Calculations on a C atom (in C4H11N2Sb; bonded to 3 H and N; C-N 1.47 Å; one of 2 alike) of the adsorbed product of the step O-Sb(NMe2)2* + H → O-Sb(NMe2)(NMeCH2)* + H2 (earlier: Sb(NMe2)3 binds at O-H and loses NMe2 as HNMe2) on α-cristobalite SiO2(101) with 4.9 single silanols per nm² (coverage 0.61 per nm²) with HSE06 ΔSCF on r2SCAN+rVV10 geometries (remark: its lab check passed, but had no case like this; the product may have lower forms; less sure, as electrons probably drifted into a level that the hole pulls down) yield a binding energy E_b of the carbon 1s level with respect to the vacuum level of the surface without adsorbates (calibrated to one measured line) of 291.25 eV. With DFT-PBEsol, we obtain for layered hexagonal (held flat) AlN with Mg on 25% of the cation sites and Sn on 25% of the cation sites (stress-free, one quasi-random Al24Mg12Sn12N48 cell) (remark: not checked against measurements) a total energy difference with respect to the wurtzite phase of 181.2 meV per formula unit. With r2SCAN+rVV10, we obtain for Nd-doped tetragonal (P42/nmc) ZrO2 with Nd on 6.25% of cation sites and compensating vacancies on 1.56% of O sites (clamped to the polar phase's (111) plane at 0% biaxial strain, in its own lowest orientation, one quasi-random Zr30Nd2O63 cell) (remark: not checked against measurements; the tetragonal cell is distorted, and is tetragonal only on average; 4f levels left out) a calculated electronic band gap (counting any defect levels) of 4.4 eV. Calculations on one H2 molecule in amorphous phase of ZrSiO4 (at one cell's bottleneck, in a ring of 3 Zr, 2 Si and 5 O atoms, centred 1.6 Å from the nearest atom of the undisturbed glass, closest contact H to O 1.98 Å, at the transition state) with r2SCAN+rVV10 (remark: a learned potential made the glass; bonds of the glass change) yield an atoms-in-molecules (AIM) net molecular charge of -0.02 e, a bond length r of the molecule of 0.736 Å, a Δr_max of the host atoms of 1.06 Å, a glass strain energy of 0.26 eV and a strain energy remaining after removal of the gas of 0.05 eV. Calculations on interstitial H (charge -1; 0.5 Å into the amorphous SiO2 from the interface at the C face (000-1) of 4H-SiC; nearest its centre are H at 0.0 Å, O at 1.0 Å and C at 1.6 Å) in a stack of nitrided SiO2 on the polar faces of 4H-SiC with PBEsol on HSE06 geometries (remark: atoms' shifts narrowly missed their lab check; one small model of the interface; its carriers may lie in a trap of the stack's own; the H stays a proton, with its electrons on the stack's own atoms) yield a defect-induced initial-state ΔE_B(N 1s) for one atom at a distance of 3.3 Å from the defect center of -0.47 eV, a defect-induced initial-state ΔE_B(Si 2p) for one atom at a distance of 3.4 Å from the defect center of -0.46 eV, a defect-induced initial-state ΔE_B(N 1s) for one atom at a distance of 3.6 Å from the defect center of -0.52 eV and a defect-induced initial-state ΔE_B(Si 2p) for one atom at a distance of 3.6 Å from the defect center of -0.45 eV. Calculations on a pair made of an aluminum dopant on a hafnium site and a hydrogen interstitial defect in ordered Hf0.5Zr0.5O2 in Pc, monoclinic (polar orthorhombic phase, Hf and Zr in alternate (001) planes, charge +1, spin 1/2, about C1 symmetry, nucleus: O with 2 Zr at 2.13 to 2.33 Å and 2 Hf at 2.17 to 2.22 Å, 2.75 Å from the atom with the most spin) with DFT-HSE06 (remark: a lower, rearranged state exists) yield a smallest-magnitude principal value of the ¹⁷O hyperfine tensor of -0.88 MHz, a principal component of A(¹⁷O) with the second-largest magnitude of -0.97 MHz, an oxygen-17 hyperfine interaction tensor eigenvalue farthest from zero of -12.8 MHz and a core-polarization contribution to the ¹⁷O isotropic hyperfine coupling constant of 3.05 MHz. With BEEF-vdW on rev-vdW-DF2 geometries, we obtain for an ordered monolayer of the alcohol C10H5F17O (R-OH → RO* + ½ H2, R = 1H,1H,2H,2H-perfluorodecyl) on bare Ru(0001) (remark: this kind of calculation missed its lab check) a packing density with the lowest energy per molecule among 2.27, 2.65 and 3.17 of 2.65 molecules/nm². With DFT-r2SCAN, we obtain for an O atom (bonded to 3 Ga; 3.29 Å from the defect) at an O vacancy (charge +2; the missing O was bonded to 2 Ga and 1 Zn; nearest metals Ga at 1.9 Å, Ga at 2.1 Å, Zn at 2.5 Å, Ga at 3.4 Å and Ga at 3.5 Å) in amorphous Ga-Zn-O with Ga:Zn = 2:1 (remark: such values missed their lab check; a learned potential made the glass) a C_Q(¹⁷O) of 5.03 MHz and an EFG asymmetry parameter η of 0.41. With DFT-r2SCAN, we obtain for Re migration by the vacancy mechanism in MoC in P-6m2 (on Mo's site, paired with a vacancy of Mo) (remark: a structure wasn't relaxed in its final electronic state) a Bader charge of Re in the lowest-energy configuration of 1.12 e, a m_Re, lowest-energy state of 0 μB, a ΔV_rel (ground state) of -3.4 Å3 and a nearest rhenium-carbon separation in the lowest-energy state of 2.16 Å. With HISS, we obtain for substitutional iridium in silicon-I (net spin 0 μB at charge +1 and 1 μB at charge 0) (remark: this method missed its lab check) a (+/0) donor level above the valence band of 0.71 eV and a (+/0) donor level below the conduction band of 0.71 eV. When Si (Fd-3m) is measured, the defect level below the conduction band is 0.62 eV (for Ir, donor, substitutional, DLTS). Calculations on a pair made of a nitrogen dopant on an oxygen site and a hydrogen interstitial defect in bixbyite yttria (charge -1, spin 1/2, about C1 symmetry) with DD-PBE0 on HSE06 geometries (remark: this charge is never the stable one) yield a summed spin population Σρ(H) of 0.00 electrons, a summed spin population Σρ(N) of 0.01 electrons, a summed spin population Σρ(O) of 0.38 electrons and a summed spin population Σρ(Y) of 0.61 electrons. With DFT-r2SCAN, we obtain for an iron dopant on an indium site in ordered In0.25Al0.75P in P-43m, cubic (an ordered alloy) a minimum Fe–P interatomic distance in charge state 0 of 2.36 Å, an off-center distance of the Fe dopant, charge state 0 of 0.01 Å, a minimum Fe–P interatomic distance in charge state -1 of 2.36 Å and an off-center distance of the Fe dopant, charge state -1 of 0.00 Å. Calculations on a Si atom (bonded to 2 H and 2 Cl, and to 2 N of the surface) of intact adsorbed SiH2Cl2 on β-Si3N4(10-10) with 4.5 NH2 and 4.5 NH per nm² (coverage 0.76 per nm²) with PBEsol ΔSCF on r2SCAN+rVV10 geometries (remark: its lab check passed, but had no case like this) yield a binding energy E_b of the silicon 2p3/2 level with respect to the vacuum level of the surface without adsorbates (calibrated to one measured line) of 105.23 eV and a ΔE_B(Si 2p3/2) relative to the substrate line of -0.22 eV. With PBEsol ΔSCF on HSE06 geometries, we obtain for an Al atom (bonded to 5 O at 1.76 to 2.22 Å; 2.4 Å from the defect's centre; 4.2 Å into the amorphous Al2O3 from the interface) at an O vacancy (charge +2; 3.0 Å into the amorphous Al2O3 from the interface) in a stack of a-ZrO2 on a-Al2O3 (remark: atoms' shifts narrowly missed their lab check; one small model of the interface; includes a wider rearrangement of the stack; the frozen core made Al's shifts 12% off in test molecules) an Al 2p binding energy shift relative to the average inside the defect-free amorphous Al2O3 of 0.56 eV, an Al 2p binding energy shift due to initial-state effects, relative to the line averaged over the interior of the amorphous Al2O3 before the defect is introduced of 0.68 eV and a total minus initial-state Al 2p BE shift, both measured from the mean line inside the amorphous Al2O3 with the defect absent of -0.12 eV. With transition-state theory on r2SCAN+rVV10, we obtain for the reaction Si-CH3 + CH3OH → Si-OCH3 + CH4 of one molecule with one Si-CH3 bond in methyl-terminated OSG (SiCOH) with Me/Si = 1.0 (Si22C22O33H66 cell) (at one 1.84 Å bond picked as typical, with the attacked Si bonded to 3 O and 1 C, and the leaving C to 3 H and 1 Si at angles of 110°, 111° and 112° to the bond) (remark: not checked against measurements; the glass is a bond-switching model; may be several orders of magnitude too high; no tunnelling or back reaction) a log10 of the first-order rate constant in s⁻¹ at 25 °C for a molecule adjacent to the bond of -17.1 and a log₁₀ k_eff (effective rate per bond in s⁻¹, equilibrium with 1 bar gas, 25 °C) of -25.6. Calculations on P substituting for Al at the coincidence interface of Al-terminated θ-CuAl2(001) with Ti(0001) (substituting for Al 0.4 Å from the interface plane, one solute atom per 1.08 nm², matched at 3:15 surface cells, rotated by 15°, Ti strained by 0.1% and -3.6%) with DFT-r2SCAN (remark: not checked against measurements; an idealized interface, with no sites tried inside the Ti; the partner has distorted; may depend strongly on the coverage; the host has moments that may be an artifact; the interface was relaxed in a higher electronic state) yield an E_seg relative to a substitutional site in bulk CuAl2 (negative if bound) of -1.22 eV. Calculations on a pair made of a sulfur dopant on a nitrogen site and a gallium-site vacancy in wurtzite gallium nitride (charge -1, spin 1/2, about C1 symmetry, nucleus: N with 4 Ga at 1.95 to 1.96 Å, 2.97 Å from the atom with the most spin) with DFT-HSE06 yield a ¹⁴N Fermi contact hyperfine constant of 5.49 MHz, a ¹⁴N anisotropic hyperfine constant b (A∥ = a + 2b) of 2.08 MHz, a ¹⁴N quadrupole coupling constant e²qQ/h of -0.07 MHz, an integrated spin magnetization in the atom's Voronoi volume of 0.036 electrons, a s contribution to the site's PAW-sphere spin magnetisation of 0.002 electrons and a p-projected spin magnetization within the atom's PAW sphere of 0.026 electrons. With ωB97M-V//ωB97X-D3(BJ), we obtain for the exit-channel complex of the gas-phase TaH3I2 + AlH3 → TaH4I + AlH2I ligand exchange (singlet) (remark: not checked against measurements) a ΔH(298 K) relative to separated reactants of -151.6 kJ mol⁻¹. Calculations on gaseous Fe(CO)3(PF3) (name: tricarbonyl(trifluorophosphine)iron) with ωB97X-D3(BJ) (remark: a ground state's spin is unsure) yield a largest C–Fe–P bond angle of 99 degrees. Calculations on MoCp2 adsorbed on Si-terminated Mo5Si3(110) with rev-vdW-DF2 yield a C–H bond distance in the adsorbate of 1.20 Å. With ωB97M-V/C-PCM//B3LYP-D4, we obtain for the aqueous-phase reaction of HF with SiH(SiH3)2-SiH3 (Si cluster model) that breaks the Si-Si bond (no further explicit waters, etchant at 1 mol/L, direct path with no adduct) (remark: this method missed its lab check) an activation free energy at 25 °C (largest rise from the reactants or any earlier minimum) of 191.3 kJ mol⁻¹ and a log10 of the pseudo-first-order Eyring rate constant per bond in s⁻¹ at 25 °C and 1 mol/L etchant of -20.7. With HSE06 + transition-state theory with r2SCAN prefactors, we obtain for interstitial H2 in a-InGaZnO with In:Ga:Zn = 2:2:1 (mean over sites beside voids) (remark: a learned potential made the glass; not checked against measurements) a decimal logarithm of the lowest-barrier H2 hopping rate per second at 100 °C, charge 0 of 4.1, a decimal logarithm of the lowest-barrier H2 hopping rate per second at 250 °C, charge 0 of 6.5 and a decimal logarithm of the lowest-barrier H2 hopping rate per second at 400 °C, charge 0 of 7.9. With DD-r2SCAN, we obtain for a cobalt dopant on a silicon site in β-silicon carbide (net spin 4 μB at charge -1 and 3 μB at charge -2) (remark: the spin is unsure) a total mass-weighted distortion ΔQ (-1/-2) of 0.48 amu^½ Å and a maximum ionic displacement between the -1 and -2 charge states of 0.04 Å. Calculations on the band of the bend of SiH bonded to two Cl and Ge (the higher in wavenumber of 2 such; one mode per cell) at the reacting site after the step SiH2Cl2(g) → SiHCl2* + H* (at the two atoms of one dimer (bare Ge and bare Ge)) on (2×1) reconstruction of clean Ge(001) (2.6 nm² cell) with r2SCAN+rVV10 (remark: the product may have lower forms) yield a harmonic vibrational wavenumber ν̃ of 779 cm⁻¹.